First-principles data

Q: What does DFT-PBEsol give for Li2CdSnS3Se (Cm)?
A: The ΔH_f is -0.84 eV/atom.

Q: What does DFT (r2SCAN) give for cubic AgW3 (Pm-3m)?
A: The ΔH_f is 0.59 eV/atom.